Calculated properties

Q: What does GGA-PBEsol give for CdZn2Te3 (I-4m2) (+3% shear strain between [001] and [110])?
A: The theoretical lowest direct band-gap energy E_dir is 0.878 eV.

Task: estimate the LDA result for h-tungsten trioxide (#191) (ε_biax = -3% in the (10-10) plane).
Answer: theoretical lowest direct band-gap energy E_dir 1.211 eV
As measured, unstrained WO3 (P21/c) has a smallest direct gap of 3.5 eV (direct optical gap, photoelectrochemical).